Calculated properties

hydrogen interstitial (H_i) in a-In-Ga-Zn-O with In:Ga:Zn = 1:3:2, sample #8, 168 atoms
functional: DD-PBE0 + transition-state theory with r²SCAN prefactors
remark: a learned potential made the glass; the activation energy is too high, to judge by measurements
log10 of the diffusivity's Arrhenius prefactor in cm²/s (charge +1, 100 to 400 °C): -1.4

H interstitial in amorphous Ga-Zn-O (Ga:Zn = 5:1), sample #4, 174 atoms
functional: HSE06 + transition-state theory with r²SCAN prefactors
remark: a learned potential made the glass; the activation energy is too high, to judge by measurements
log10 of the diffusivity's Arrhenius prefactor in cm²/s (charge +1, 100 to 400 °C): -1.0

oxygen vacancy in amorphous In–Zn–O (In:Zn = 2:1), sample #3, 168 atoms
functional: HISS + transition-state theory with r²SCAN prefactors
remark: a learned potential made the glass; not checked against measurements; corrected for the glass's own relaxation; a lower path may be missing
log10 of the diffusivity's Arrhenius prefactor in cm²/s (charge +2, 100 to 400 °C): -1.7

interstitial H in amorphous In2O3, 180-atom sample no. 5
functional: HSE06 (relaxed in HSE06) + transition-state theory with r²SCAN prefactors
remark: a learned potential made the glass; the activation energy is too high, to judge by measurements
log10 of the diffusivity's Arrhenius prefactor in cm²/s (charge +1, 100 to 400 °C): -1.2

H interstitial in amorphous In-Ga-O (In:Ga = 3:1), sample #8, 180 atoms
functional: r²SCAN + transition-state theory
remark: a learned potential made the glass; the activation energy is too high, to judge by measurements
log10 of the diffusivity's Arrhenius prefactor in cm²/s (charge +1, 100 to 400 °C): -1.3

hydrogen interstitial (H_i) in a-In-Ga-Zn-O with In:Ga:Zn = 2:2:1, sample #2, 168 atoms
functional: HSE06 + transition-state theory with r²SCAN prefactors
remark: a learned potential made the glass; the activation energy is too high, to judge by measurements
log10 of the diffusivity's Arrhenius prefactor in cm²/s (charge +1, 100 to 400 °C): -0.9

oxygen vacancy in amorphous In–Ga–Zn–O (In:Ga:Zn = 2:1:1), sample #3, 171 atoms
functional: r²SCAN + transition-state theory
remark: a learned potential made the glass; not checked against measurements
log10 of the diffusivity's Arrhenius prefactor in cm²/s (charge +2, 100 to 400 °C): 0.0

interstitial H in amorphous In-Zn oxide (In:Zn = 5:1), 174-atom sample no. 5
functional: HISS + transition-state theory with r²SCAN prefactors
remark: a learned potential made the glass; the activation energy is too high, to judge by measurements
log10 of the diffusivity's Arrhenius prefactor in cm²/s (charge +1, 100 to 400 °C): -0.4